DFT results

Formula & System & Method & Remark & Result \\
\hline
Sb at the Σ9 symmetric tilt boundary with GB plane (114) and tilt axis [1-10] in bcc Mo & 1 solute atom per 0.84 nm² & RPBE & the same calculation in r2SCAN missed its lab check & solute binding energy at the most stable site relative to a substitutional site in bulk Mo, negative if bound -1.10 eV \\
a-Si2N2O with 1.7 NH2/nm², 3.4 OH/nm² and 3.4 NH/nm² & C atom (bonded to H and 2 C) of intact adsorbed hexafluoroacetylacetone (enol), surface coverage 0.85 nm⁻² & r2SCAN ΔSCF on r2SCAN+rVV10 geometries & not checked against measurements; one small patch, and a learned potential made the glass; the surface is metastable, as it has a lower form; at best metastable, as a reacted form is lower & C 1s core-electron binding energy shift (ΔCEBE) relative to C bonded to H and 2 C in the free Hhfac molecule -2.13 eV; initial-state part of the C 1s shift (relative to C bonded to H and 2 C in gaseous Hhfac) -0.97 eV; final-state (screening) part of the C 1s shift (relative to C bonded to H and 2 C in gaseous Hhfac) -1.16 eV \\